Computed values

Crystal  Case  Functional  Remark  ΔG⦵ at 25 °C [kJ mol⁻¹]
the aqueous conversion of [Ni(CO3)(H2O)4] (distorted octahedral, triplet, ligand bound by 2 O) to [Ni(CO3)(H2O)5] (octahedral, triplet, ligand bound by 1 O)  balanced by liquid water; ligand, in any protonation state: carbonate  LC-ωPBE-D3(BJ)/SMD//B3LYP-D4 with no outer waters  not checked against measurements  14.6
aqueous conversion of [B(H3SiO4)(OH)3]⁻ (tetrahedral, singlet, ligand bound by 1 O, protonated at O ×3) to [B(H2SiO4)(OH)2]⁻ (trigonal planar, singlet, ligand bound by 1 O, protonated at O ×2)  balanced by liquid water; ligand, in any protonation state: silicate  ωB97M-V/SMD//B3LYP-D4 with no outer waters  not checked against measurements  4.1